formula; symmetry; case; functional; remark; result; measured
TiPd4Zn3; Im-3m; -; r²SCAN; -; formation enthalpy -0.5 eV per atom; -
Ruddlesden-Popper Sr2TiO4; I4/mmm; -; r²SCAN; -; "D_calc 5.01 g/cc; formation energy ΔE_cp relative to the most competing phases -11 meV per atom; cohesive energy (E_coh) 6.14 eV per atom"; density 4.7 g/cm³
Ga2SiTe; I-42d; -; the study of doping limits (r2SCAN, against HSE06's band edges); -; "p-type dopability limit above the valence band edge 0.06 eV; n-type Fermi-level pinning position below the conduction band edge 0.49 eV"; -
SiC; Pnnm; -; HSEsol; -; formation enthalpy -0.3 eV per atom; SiC (β, cubic, F-43m): formation enthalpy -65.3 kJ/mol (298 K)
Cs3Ta6Sn2Sb4; C2/m; (0 0 1) face; r2SCAN+rVV10; -; WF 2.1 eV; -
Pd5Hg; C2/m; -; LDA; -; mean atomic volume 15 Å3/atom; -
calcium-ferrite-type CaCr2O4; -; -; r2SCAN+U; -; "D_calc 4.82 g/cc; formation energy ΔE_cp relative to the most competing phases -71 meV per atom"; density 4.87 g/cm³ (β)
NaSc7Ta4WC9F6; Cm; -; r²SCAN; -; formation enthalpy -1.8 eV per atom; -
Mn5FeGe3; P63/mcm; -; r²SCAN; -; theoretical bandgap 0.0 eV; -
Sc2HfCo4Ge2Si2; Immm; -; r²SCAN; -; "elastic shear modulus 91 GPa; modulus of elasticity 224 GPa"; -
Sc3B2CHF; P3m1; -; r²SCAN; -; "elastic shear modulus 104 GPa; modulus of elasticity 245 GPa"; -
Li3LaN2; P-3m1; (0001) face; r²SCAN; may be polar; surface energy σ 1.4 J m-2; -